Calculated properties

Compound	Space group	expt.	Functional	Remark	Result
bismuth manganese trioxide (BiMnO3)	R3, #146	BiMnO3 (monoclinic perovskite, C2): ordered moment = 3.2 μB (for Mn, 20 K, neutron powder diffraction); BiMnO3 (phase not stated): saturation moment per atom = 0.72 μB (bulk, low temperature, per perovskite unit cell)	r2SCAN+U	-	max. atomic moment 3.83 μ_B; magnetization 0.75 T; magnitude of the spin polarization at the Fermi level 100 %; FM stabilisation energy against the most favourable competing order 87.4 meV per magnetic atom
rhombohedral LaCuO3	-	-	r2SCAN+U	-	max. atomic moment 0.79 μ_B; magnetization 0.00 T; FM stabilisation energy against the most favourable competing order -184 meV per magnetic atom
CuFe4AlS8	F-43m, #216	-	r2SCAN	-	max. atomic moment 3.59 μ_B; magnetization 0.00 T; magnitude of the spin polarization at the Fermi level 0.00 %; FM stabilisation energy against the most favourable competing order -116 meV per magnetic atom
Fe6Ga2B	P-62m, #189	-	r2SCAN	-	max. atomic moment 2.70 μ_B; magnetization 1.68 T; magnitude of the spin polarization at the Fermi level 71 %; FM stabilisation energy against the most favourable competing order 42 meV per magnetic atom
lithium superoxide (LiO2)	Cmc2_1, #36	-	r2SCAN	the magnetic order is undecided	max. atomic moment 0.34 μ_B; magnetization 0.44 T; magnitude of the spin polarization at the Fermi level 100 %; FM stabilisation energy against the most favourable competing order 3 meV per magnetic atom
ZnRuO4	P2/c, #13	-	r2SCAN	-	max. atomic moment 0.80 μ_B; magnetization 0.00 T; FM stabilisation energy against the most favourable competing order -47 meV per magnetic atom
V4ZnGa9	Cmmm, #65	-	r2SCAN	-	max. atomic moment 1.77 μ_B; magnetization 0.00 T; magnitude of the spin polarization at the Fermi level 0.00 %; FM stabilisation energy against the most favourable competing order -105 meV per magnetic atom
Cr2Rh4Ga7	R-3m, #166	-	r2SCAN	-	max. atomic moment 3.16 μ_B; magnetization 0.00 T; magnitude of the spin polarization at the Fermi level 0.00 %; FM stabilisation energy against the most favourable competing order -6 meV per magnetic atom
CdZn3Mn4S8	P1, #1	-	r2SCAN	-	max. atomic moment 4.16 μ_B; magnetization 0.00 T; FM stabilisation energy against the most favourable competing order -102 meV per magnetic atom
GdBiFe2O6	Pmn2_1, #31	-	r2SCAN	the magnetic order is undecided	max. atomic moment 6.86 μ_B; magnetization 0.00 T; FM stabilisation energy against the most favourable competing order -186 meV per magnetic atom
Lu2CuO4	I4/mmm, #139	-	r2SCAN+U	-	max. atomic moment 0.57 μ_B; magnetization 0.00 T; FM stabilisation energy against the most favourable competing order -176 meV per magnetic atom
Fe2TaGa	Fm-3m, #225	-	r2SCAN	-	max. atomic moment 1.99 μ_B; magnetization 0.00 T; magnitude of the spin polarization at the Fermi level 0.00 %; FM stabilisation energy against the most favourable competing order -14 meV per magnetic atom
BaMo2O4	Pnma, #62	-	r2SCAN+U	-	max. atomic moment 1.76 μ_B; magnetization 0.00 T; FM stabilisation energy against the most favourable competing order -46 meV per magnetic atom
Ag2AuCrS4	Pbam, #55	-	r2SCAN	-	max. atomic moment 2.74 μ_B; magnetization 0.00 T; FM stabilisation energy against the most favourable competing order -3 meV per magnetic atom
Tl2VO3	P2_1/m, #11	-	r2SCAN+U	the magnetic order is undecided	max. atomic moment 0.75 μ_B; magnetization 0.10 T; FM stabilisation energy against the most favourable competing order 0.0 meV per magnetic atom
Sc3Pd	Cmcm	-	r2SCAN	the magnetic order is undecided	max. atomic moment 0.30 μ_B; magnetization 0.21 T; magnitude of the spin polarization at the Fermi level 32 %; FM stabilisation energy against the most favourable competing order 3.7 meV per magnetic atom
Zr2TiS3Cl3	P2_1/m, #11	-	r2SCAN+rVV10	the magnetic order is undecided	max. atomic moment 1.05 μ_B; magnetization 0.00 T; FM stabilisation energy against the most favourable competing order -30 meV per magnetic atom
Ti2O2N	P-3m1	-	r2SCAN	the magnetic order is undecided	max. atomic moment 0.21 μ_B; magnetization 0.14 T; magnitude of the spin polarization at the Fermi level 4 %; FM stabilisation energy against the most favourable competing order -0.2 meV per magnetic atom
FeV4S8	F-43m, #216	-	r2SCAN	-	max. atomic moment 3.31 μ_B; magnetization 0.10 T; magnitude of the spin polarization at the Fermi level 93 %
Bi2MnTiO6	Pm	-	r2SCAN+U	-	max. atomic moment 3.99 μ_B; magnetization 0.00 T; FM stabilisation energy against the most favourable competing order -11 meV per magnetic atom
Zn6Mn5Ge3N14	P3, #143	-	r2SCAN	-	max. atomic moment 3.34 μ_B; magnetization 0.00 T; FM stabilisation energy against the most favourable competing order -14 meV per magnetic atom
Be2MnTe3	Imm2	-	r2SCAN+rVV10	-	max. atomic moment 4.31 μ_B; magnetization 0.00 T; FM stabilisation energy against the most favourable competing order -63 meV per magnetic atom
AlNb3O8	P-4m2, #115	-	r2SCAN	the magnetic order is undecided	max. atomic moment 0.54 μ_B; magnetization 0.11 T; magnitude of the spin polarization at the Fermi level 66 %; FM stabilisation energy against the most favourable competing order 2.1 meV per magnetic atom
LaCoN2	I-42d	-	r2SCAN	-	max. atomic moment 1.44 μ_B; magnetization 0.00 T; magnitude of the spin polarization at the Fermi level 0.00 %; FM stabilisation energy against the most favourable competing order -136 meV per magnetic atom
Bi2In3O8	C2/m, #12	-	r2SCAN	the magnetic order is undecided	max. atomic moment 0.10 μ_B; magnetization 0.04 T; magnitude of the spin polarization at the Fermi level 18 %
Cr3O8	Cmmm, #65	-	r2SCAN	the magnetic order is undecided	max. atomic moment 0.14 μ_B; magnetization 0.02 T; magnitude of the spin polarization at the Fermi level 3 %; FM stabilisation energy against the most favourable competing order 2 meV per magnetic atom
AgRuO4	I4_1/a, #88	-	r2SCAN	-	max. atomic moment 0.10 μ_B; magnetization 0.03 T
Ce2CH2	P-3m1, #164	-	r2SCAN+D4	the magnetic order is undecided	max. atomic moment 0.66 μ_B; magnetization 0.28 T; magnitude of the spin polarization at the Fermi level 75 %; FM stabilisation energy against the most favourable competing order 1.7 meV per magnetic atom
BaTiSb	P4/nmm, #129	-	r2SCAN	-	max. atomic moment 1.04 μ_B; magnetization 0.10 T; magnitude of the spin polarization at the Fermi level 11 %; FM stabilisation energy against the most favourable competing order 37 meV per magnetic atom
Cu2ScO4	C2/c, #15	-	r2SCAN+U	-	max. atomic moment 0.63 μ_B; magnetization 0.00 T; FM stabilisation energy against the most favourable competing order -5 meV per magnetic atom
Ca6PdSi2	P-62m	-	r2SCAN+rVV10	the magnetic order is undecided	max. atomic moment 0.05 μ_B; magnetization 0.01 T; magnitude of the spin polarization at the Fermi level 9 %
Ba3PbMn3O10	Cmc21	-	r2SCAN	-	max. atomic moment 2.42 μ_B; magnetization 0.00 T; FM stabilisation energy against the most favourable competing order -24 meV per magnetic atom